tetragonal PuAm₄O₁₀ (I4/mmm) by r²SCAN -> nearest neighbours (Pu–O) 2.31 Å, nearest neighbours (Am–O) 2.33 Å
cubic Na₃AuO (Pm3̄m) by r²SCAN -> nearest neighbours (Na–O) 2.27 Å, nearest neighbours (Na–Au) 3.21 Å
CoFePaO6 (P42nm) by r²SCAN+U -> nearest neighbours (Co–O) 1.90 Å, nearest neighbours (Fe–O) 2.01 Å, nearest neighbours (Pa–O) 2.15 Å
tetragonal BaFeI₄ (I4₁22) by r²SCAN+U+rVV10 -> nearest neighbours (Fe–I) 2.64 Å, nearest neighbours (Ba–I) 3.48 Å
rhombohedral Cs₄Pm₃TmS₈ (R3̄m) by r²SCAN+rVV10 -> nearest neighbours (Tm–S) 2.75 Å, nearest neighbours (Pm–S) 2.83 Å, nearest neighbours (Cs–S) 3.46 Å
tetragonal CsKHgO₂ (I4mm) by r²SCAN -> nearest neighbours (Hg–O) 1.97 Å, nearest neighbours (K–O) 2.79 Å, nearest neighbours (Cs–O) 2.80 Å
cubic ScIrPdIn (F4̄3m) by r²SCAN -> nearest neighbours (Ir–In) 2.81 Å, nearest neighbours (Sc–Ir) 2.81 Å, nearest neighbours (Sc–Pd) 2.81 Å
Ca2InSbO6 (P21/c) by r²SCAN -> nearest neighbours (Sb–O) 1.99 Å, nearest neighbours (In–O) 2.15 Å, nearest neighbours (Ca–O) 2.32 Å
monoclinic Ca₈PdZn₂ (C2/m) by r²SCAN -> nearest neighbours (Ca–Zn) 3.05 Å, nearest neighbours (Ca–Pd) 3.07 Å
ZrTiRh2Sb2 (Pm) by r²SCAN -> nearest neighbours (Rh–Sb) 2.62 Å, nearest neighbours (Ti–Rh) 2.62 Å, nearest neighbours (Zr–Rh) 2.69 Å
orthorhombic Ti₂Nb₅Rh (Pbam) by r²SCAN -> nearest neighbours (Ti–Rh) 2.69 Å, nearest neighbours (Nb–Nb) 2.77 Å
orthorhombic HfNI (Pmmn) by r²SCAN+rVV10 -> nearest neighbours (Hf–N) 2.13 Å, nearest neighbours (Hf–I) 2.94 Å
Ba4YPd3O12 (R-3m) by r²SCAN -> nearest neighbours (Pd–O) 1.94 Å, nearest neighbours (Y–O) 2.18 Å, nearest neighbours (Ba–O) 2.93 Å
orthorhombic Nb₄AuAl (Cmmm) by r²SCAN -> nearest neighbours (Au–Al) 2.78 Å, nearest neighbours (Nb–Nb) 2.78 Å
orthorhombic MnCoGe by r²SCAN -> nearest neighbours (Co–Ge) 2.30 Å, nearest neighbours (Mn–Ge) 2.60 Å
hexagonal Y₉Mg₄Co (P6₃/mmc) by r²SCAN -> nearest neighbours (Y–Co) 2.73 Å, nearest neighbours (Mg–Mg) 3.02 Å, nearest neighbours (Y–Mg) 3.30 Å
RbTlAg2Cl4 (I222) by r²SCAN+rVV10 -> nearest neighbours (Ag–Cl) 2.40 Å, nearest neighbours (Tl–Cl) 3.20 Å, nearest neighbours (Rb–Cl) 3.24 Å
triclinic C₂₀H₁₆MnN₆O₁₀ (P1̄) by r²SCAN+rVV10 -> nearest neighbours (O–H) 0.98 Å, nearest neighbours (N–H) 1.03 Å, nearest neighbours (C–H) 1.08 Å, nearest neighbours (C–O) 1.24 Å, nearest neighbours (C–N) 1.33 Å, nearest neighbours (C–C) 1.38 Å
Sr3Zn2In2 (C2/m) by r²SCAN -> nearest neighbours (Zn–Zn) 2.57 Å, nearest neighbours (Zn–In) 2.86 Å, nearest neighbours (Sr–Zn) 3.27 Å
tetragonal NiRh₅Pt₄ (P4/mmm) by r²SCAN -> nearest neighbours (Ni–Rh) 2.56 Å, nearest neighbours (Pt–Pt) 2.73 Å, nearest neighbours (Rh–Rh) 2.73 Å
Rb2Ag2SrI6 (C2/m) by r²SCAN+rVV10 -> nearest neighbours (Ag–I) 2.72 Å, nearest neighbours (Sr–I) 3.24 Å, nearest neighbours (Rb–I) 3.60 Å
Cs2HgF6 (P63mc) by r²SCAN -> nearest neighbours (Hg–F) 2.08 Å, nearest neighbours (Cs–F) 3.11 Å
CaOs2O6 (P-31m) by r²SCAN -> nearest neighbours (Os–O) 1.96 Å, nearest neighbours (Ca–O) 2.39 Å
orthorhombic Sc₃SbP (Pmmn) by r²SCAN -> nearest neighbours (Sc–P) 2.63 Å, nearest neighbours (Sc–Sb) 2.90 Å